{"formula": "cubic AlAs", "case": "O_As-Si_Al associate, charge 0, C3v symmetry", "xc": "PBEsol at r2SCAN's lattice", "average distance between the defect O and its 3 neighbouring Al atoms in a supercell of 64 lattice sites sampled at a single k-point [Å]": 1.895, "average distance between the defect Si and its 3 neighbouring As atoms in a supercell of 64 lattice sites sampled at a single k-point [Å]": 2.445}